LAK on r²SCAN geometries gives an In atom (bonded to 5 O at 2.05 to 2.26 Å) in amorphous 3:2:1 indium-gallium-zinc oxide (quenched sample no. 8, free of defects) (remark: such values missed their lab check, which had only other elements; a learned potential made the glass) a ¹¹⁵In quadrupolar coupling constant C_Q of -139 MHz.

LAK on r²SCAN geometries predicts that an In atom (bonded to 5 O; 2.94 Å from the defect) at an O vacancy with one H 2.6 Å away (charge -1; as H on metal; the missing O was bonded to 3 In; the metals nearest to the vacant site are In at 1.9 Å, In at 2.2 Å, In at 2.3 Å, In at 2.9 Å and Zn at 3.2 Å) in amorphous 10:1:1 indium-gallium-zinc oxide (remark: such values missed their lab check, which had only other elements; a learned potential made the glass; it may ionize in a larger cell; metals trap two of the electrons, and in HSE06 such forms are almost never as stable as charge +1) has a ¹¹⁵In quadrupolar coupling constant C_Q of -181 MHz.

LAK on r²SCAN geometries predicts that an In atom (bonded to 6 O at 2.09 to 2.33 Å) in amorphous In-Ga oxide (In:Ga = 1:1) (defect-free, quenched sample 5) (remark: such values missed their lab check, which had only other elements; a learned potential made the glass) has a ¹¹⁵In quadrupolar coupling constant C_Q of 176 MHz.

LAK on r²SCAN geometries gives an In atom (bonded to 4 O; 3.77 Å from the defect) at an O vacancy holding one H (charge -1; as H on metal; the missing O was bonded to 3 In; nearest metals In at 2.1 Å, In at 2.2 Å, In at 2.3 Å, Zn at 3.1 Å and Zn at 3.2 Å) in amorphous In-Zn oxide (In:Zn = 1:1) (remark: such values missed their lab check, which had only other elements; a learned potential made the glass; it may ionize in a larger cell; metals trap two of the electrons, and in HSE06 such forms are almost never as stable as charge +1) a ¹¹⁵In quadrupolar coupling constant C_Q of -313 MHz.